First-principles data

Calculations on the (11-20) surface of Ir2PdNi (space group R-3m) (6.7 Å film) with r2SCAN meta-GGA yield an average DOS within approximately ±0.2 eV of the Fermi level of 1.684 states/eV per atom. Calculations on a (0001) surface slab of TaRh3 (about 11 Å thick, with Cu for the outermost Rh) with SOGGA yield an average DOS within approximately ±0.2 eV of the Fermi level of 0.543 states/eV per atom. Calculations on a (100)-oriented surface of MnPdNiGa (space group I-4m2) (7.6 Å film) with MGGAC yield an average DOS within approximately ±0.2 eV of the Fermi level of 0.483 states/eV per atom, a spin polarization near the Fermi level of -15.80 % and a highest spin magnetic moment among all atomic sites of 4.348 Bohr magnetons. With HSE06 hybrid DFT, we obtain for BaRhB (space group P4/nmm) an average DOS within approximately ±0.2 eV of the Fermi level of 0.290 states/eV per atom. With DFT-LDA, we obtain for the (101) surface of CaCu4Zn4 (space group I4/m) (15.1 Å film) an average DOS within approximately ±0.2 eV of the Fermi level of 0.407 states/eV per atom. With r2SCAN meta-GGA, we obtain for a (10-10) surface slab of BaSr (about 11 Å thick) an average DOS within approximately ±0.2 eV of the Fermi level of 1.656 states/eV per atom. Calculations on Hf2Rh2Au (space group P4/mbm) with optB88-vdW (remark: doubtful) yield an average DOS within approximately ±0.2 eV of the Fermi level of 0.767 states/eV per atom. With r2SCAN meta-GGA, we obtain for the (101) surface of RhPd4Zn5 (space group P4/mmm) (11.9 Å film) an average DOS within approximately ±0.2 eV of the Fermi level of 0.309 states/eV per atom.